Simulation summary

| Compound | Case | Method | Remark | Result |
|---|---|---|---|---|
| InGaZnO4 (amorphous) | reaction In-O + H2O → In-OH + H-O of one molecule with one In-O bond, for a single typical 2.19 Å bond, target In 6-fold coordinated by O, leaving O 4-fold by In at 108°, 112° and 139° to the bond | r2SCAN+rVV10 | this method missed its lab check on reaction energies; a learned potential made the glass; other bonds change too; the search is unsure in glasses with a metal; the attacked bond doesn't fully break | ΔG of reaction at 25 °C, 1 bar per gas 1.13 eV; ΔG of reaction at 400 °C, 1 bar per gas 1.80 eV; ΔG of reaction at 900 °C, 1 bar per gas 2.66 eV |
| amorphous In-Ga oxide (In:Ga = 3:1) | Ga atom (bonded to 5 O; to 4 O without the defect; 1.94 Å from the defect) at an O vacancy (charge +2; the missing O was bonded to 3 In and 1 Ga; nearest metals Ga at 1.9 Å, In at 2.3 Å, In at 2.5 Å, In at 2.5 Å and In at 3.4 Å) | HSE06 on r2SCAN geometries | such values missed their lab check; a learned potential made the glass; includes a lasting rearrangement of the glass | C_Q(⁷¹Ga) 22.6 MHz |
| the gas-phase dissociative ionization e⁻ + Si(SiCl3)Cl2 → Si(SiCl3)Cl + Cl⁺ + 2 e⁻ | - | ωB97M-V//ωB97X-D3(BJ) | not checked against measurements | 0 K thermochemical limit for the reaction 16.33 eV |
| α-Al2O3 | Rh_Al center, total magnetic moment 1 μB for q = -3 and 0 μB for q = -4 | DD-r2SCAN + one-dimensional multiphonon theory with HSE06 coupling | one charge is never the lowest (negative U); an unsure charge correction; the repulsion is overstated; depends on where the coupling is taken; such values missed their lab check badly, and real capture can be far faster | σn (direct multiphonon, 300 K, q = -3) 2e-20 cm² |